Simulation summary

1. La$_{3}$Pt$_{3}$As$_{4}$ in I-43d: PBEsol mean density of states in a window of roughly ±0.4 eV centred on E$_{F}$ 0.786 states/eV per atom
2. TaZrTi$_{2}$O$_{8}$ in Cmm2: PBEsol (remark: doubtful) mean density of states in a window of roughly ±0.4 eV centred on E$_{F}$ 0.342 states/eV per atom, spin polarization near the Fermi level 56.29 %